Calculated properties

## Mn2SSe (R-3m), P substituting for Se, 1 in 7
GGA-PBEsol results
cell length a: 3.628 Å
lattice parameter c: 17.49 Å
average nearest-neighbor distance at the 6-coordinate dopant site: 2.389 Å
volume change per atom: -2.713 %

## Ta3CN2 (Imm2, #44)
GGA-PBEsol results
cell length a: 5.822 Å
b-axis length: 9.003 Å
lattice parameter c: 5.257 Å
crystal density: 14.05 g cm⁻³
mean distance to the closest neighbouring atom: 2.086 Å
minimum atomic pair distance r_min: 2.036 Å